Computed values

| compound | system | theory | remark | result |
|---|---|---|---|---|
| the reaction CH4* → CH3* + H* on Al/Co-terminated CoAl(110) precovered with 7.7 CH3 per nm² | 0.91 nm² cell | harmonic transition-state theory on r2SCAN+rVV10//rev-vdW-DF2 | the same calculation in rev-vdW-DF2 missed its lab check on clean surfaces' barriers; the energy of spin polarization is rev-vdW-DF2's; the program warned about an electronic state; the barrier may be too high, as the path starts above the reactants' lowest state; the slab's lower magnetic state isn't used | log10 of the reverse reaction rate per site in s⁻¹ at unit coverages and 300 °C 8.0 |
| the reaction Ni(cyclo[CCHCHCHCH])(CH2CHCH2)* → Ni(CH2CHCH2)* + cyclo[CCHCHCHCH]* on Ni/Si-terminated NiSi(010) (axes b < a < c) | - | harmonic transition-state theory on r2SCAN+rVV10//rev-vdW-DF2 | the same calculation in rev-vdW-DF2 missed its lab check on barriers | log10 of the reverse reaction rate per site in s⁻¹ at unit coverages and 300 °C 1.5 |
| reaction Al(N(CH3)2)2(Cp)* → Al(N(CH3)2)(Cp)* + N(CH3)2* on Al/Cu-terminated θ-CuAl2(101) | - | harmonic transition-state theory on rev-vdW-DF2 | this method missed its lab check on barriers | log10 of the reverse reaction rate per site in s⁻¹ at unit coverages and 300 °C 6.8; log10 of the probability of reaction per surface impingement from the gas at 300 °C 0.0 |
| BH<sub>3</sub>* → BH<sub>2</sub>* + H* on Mo(321) precovered with 3.6 N(CH<sub>3</sub>)<sub>2</sub>/nm² | 1.11 nm² surface supercell | harmonic transition-state theory on RPBE//rev-vdW-DF2 | the layer rearranges into a higher form than its reference, and a lower one may exist | log10 of the reverse reaction rate per site in s⁻¹ at unit coverages and 300 °C 8.2 |
| surface reaction Al(CH<sub>3</sub>)<sub>3</sub>(a) → Al(CH<sub>3</sub>)<sub>2</sub>(a) + CH<sub>3</sub>(a) on Al-terminated Al<sub>3</sub>Ti(110) with F preadsorbed at 15.0 atoms nm⁻² | 1.4 nm² surface supercell | harmonic transition-state theory on RPBE//rev-vdW-DF2 | the surface itself rearranges; the layer rearranges into a lower form than its reference; the layer has a lower arrangement that the search missed; the saddle has no imaginary mode on a rigid slab; may include a further rebuilding of the surface; the saddle is mainly another motion than the bond's breaking | log10 of the reverse reaction rate per site in s⁻¹ at unit coverages and 300 °C -8.3 |
| reaction Ru(EtCp)(dmpd)* → Ru(cyclo[C(CHCH3)CHCHCHCH])(dmpd)* + H* on Ru(0001) | dmpd: 2,4-dimethylpentadienyl | harmonic transition-state theory on r2SCAN+rVV10//rev-vdW-DF2 | the same calculation in rev-vdW-DF2 missed its lab check on barriers; an adsorbate's ring lies on the surface, and has nearly left its metal | log10 of the reverse reaction rate per site in s⁻¹ at unit coverages and 300 °C -16.2 |
| the reaction Ni(tmeda)Cl* + Al(C2H5)3Cl* → Ni(tmeda)(C2H5)Cl* + Al(C2H5)2Cl* on Al-terminated Ni2Al3(10-11) | tmeda: tetramethylethylenediamine | harmonic transition-state theory on RPBE//rev-vdW-DF2 | a bond is so stretched that an adsorbate may be little more than its pieces; a pose with a barely broken bond is lower; the path may rise further; only an estimate, as no saddle converged | log10 of the reverse reaction rate per site in s⁻¹ at unit coverages and 300 °C 1.7 |
| surface reaction SiCl<sub>4</sub>_ad → SiCl<sub>3</sub>_ad + Cl_ad on Si-terminated Mo<sub>3</sub>Si(110) in the presence of 11.8 coadsorbed N per nm² | 1.35 nm² surface supercell | harmonic transition-state theory on optB88-vdW//rev-vdW-DF2 | the same calculation in rev-vdW-DF2 missed its lab check on clean surfaces' barriers; the surface itself rearranges; the layer rearranges into a higher form than its reference, and a lower one may exist; the layer rearranges into a lower form than its reference; the layer has a lower arrangement that the search missed; counts from the reactant's rearranged layer; may include a further rebuilding of the surface | log10 of the reverse reaction rate per site in s⁻¹ at unit coverages and 300 °C -7.5 |
| the reaction Al(CH3)F* → Al(CH3)* + F* on Pt(111) | - | harmonic transition-state theory on optB88-vdW//rev-vdW-DF2 | the same calculation in rev-vdW-DF2 missed its lab check on barriers | log10 of the reverse reaction rate per site in s⁻¹ at unit coverages and 300 °C 11.7 |
| the reaction SiH2I2* → SiHI2* + H* on Ni-terminated δ-Ni2Si(100) (axes b < a < c) precovered with 5.7 CO per nm² | 1.05 nm² cell | harmonic transition-state theory on rev-vdW-DF2 | this method missed its lab check on clean surfaces' barriers; the layer rearranges into a higher form than its reference, and a lower one may exist; no saddle was found on the path | log10 of the reverse reaction rate per site in s⁻¹ at unit coverages and 300 °C 10.7; decadic logarithm of the reactive sticking coefficient at 300 °C in the absence of blocking by the layer 0.0 |
| Si<sub>2</sub>H<sub>6</sub>* → SiH<sub>3</sub>SiH<sub>2</sub>* + H*, Ir(111), 2.5 Me-amd nm⁻² precoverage | 1.61 nm² cell, Me-amd: N,N'-dimethylacetamidinate | harmonic transition-state theory on RPBE//rev-vdW-DF2 | a bond is so stretched that an adsorbate may be little more than its pieces; the saddle is mainly another motion than the bond's breaking; further bonds break past the saddle | log10 of the reverse reaction rate per site in s⁻¹ at unit coverages and 300 °C -6.6 |
| the reaction WI2* → WI* + I* on W(110) | - | harmonic transition-state theory on optB88-vdW//rev-vdW-DF2 | the same calculation in rev-vdW-DF2 missed its lab check on barriers; a pose with a barely broken bond is lower; the barrier may be too low, as DFT didn't follow the whole path | log10 of the reverse reaction rate per site in s⁻¹ at unit coverages and 300 °C 12.7 |
| SiH<sub>3</sub>Cl* → SiH<sub>3</sub>* + Cl* reaction on tmm-precovered (2.1 tmm/nm²) RuSi(110) of CsCl type with Ru/Si termination | 0.97 nm² cell, tmm: trimethylenemethane | harmonic transition-state theory on rev-vdW-DF2 | this method missed its lab check on clean surfaces' barriers; the barrier may be too high, as the path starts above the reactants' lowest state; the path may rise further; only an estimate, as no saddle converged | log10 of the reverse reaction rate per site in s⁻¹ at unit coverages and 300 °C 6.5; decadic logarithm of the reactive sticking coefficient at 300 °C in the absence of blocking by the layer 0.0 |
| surface step RhCl(PF₃)₂* + Al* → Rh(PF₃)₂* + AlCl* on the (211) face of rhodium | - | harmonic transition-state theory on rev-vdW-DF2 | this method missed its lab check on barriers; the barrier may be far too high, as the path may not begin at the reactant's lowest pose; the path may not begin at the reactant's pose; further bonds break past the saddle | log10 of the reverse reaction rate per site in s⁻¹ at unit coverages and 300 °C 1.2 |
| dissociation of Ni(cyclo[CCHCHCHCH])(CH<sub>2</sub>CHCH<sub>2</sub>)* into Ni(CH<sub>2</sub>CHCH<sub>2</sub>)* and cyclo[CCHCHCHCH]* on the Al-terminated NiAl(100) surface | - | harmonic transition-state theory on optB88-vdW//rev-vdW-DF2 | the same calculation in rev-vdW-DF2 missed its lab check on barriers; the saddle has no imaginary mode on a rigid slab; close to its periodic image, so may depend on the cell's size | log10 of the reverse reaction rate per site in s⁻¹ at unit coverages and 300 °C 4.6 |
| reaction Al(C2H5)(Cp)* → Al(Cp)* + C2H5* on Al/Ir-terminated IrAl(110) | - | harmonic transition-state theory on r2SCAN+rVV10//rev-vdW-DF2 | the same calculation in rev-vdW-DF2 missed its lab check on barriers; the barrier may be far too high, as the top wasn't joined to the reactant; no saddle, as the path falls straight to the products | log10 of the reverse reaction rate per site in s⁻¹ at unit coverages and 300 °C 3.7 |